Computed values

| Crystal | Space group | Method | Shear modulus (Hill average) [GPa] | Young's modulus (Hill average) [GPa] | Elastic constant C11 [GPa] | Elastic constant C12 [GPa] | Elastic constant C13 [GPa] | Elastic constant C33 [GPa] |
|---|---|---|---|---|---|---|---|---|
| GaNi5P | P4/mmm | MACE-MPA-0 (machine-learned potential) | 71.80 | 189.8 | 243.4 | 138.9 | 146.8 | 248.0 |